Compound; Space group; System; Method; Remark; Surface formation energy [J/m²]
Al2GaN2P(11-20); P3m1; 10.0 Å thick; BEEF-vdW; doubtful: it includes the strain energy of another functional's geometry; 0.7
Ti4AuC2As; P-6m2; (11-20) surface, 4.6 Å film; PBEsol; -; 2.3
Au4Sc(001); I4/m; 6.0 Å thick; r²SCAN; -; 1.4
MgIr4; I4/m; (110) surface, 12.9 Å film; HSEsol; doubtful: it includes the strain energy of another functional's geometry; 3.6
VNaCs2O4(010); P21/m; 6.1 Å thick; r²SCAN+D3(BJ); doubtful: it includes the strain energy of another functional's geometry; 0.4
In4AlAsSb4; Imm2; (100) surface, 9.0 Å film; PBEsol; -; 0.5
Cs2MnCl6; Fm-3m; (110) surface, 3.6 Å film; SevenNet-0 (machine-learned potential); -; 0.1
W3V3N4(110); P4mm; 6.1 Å thick; PET-MAD-S 1.6 (machine-learned potential); -; 2.1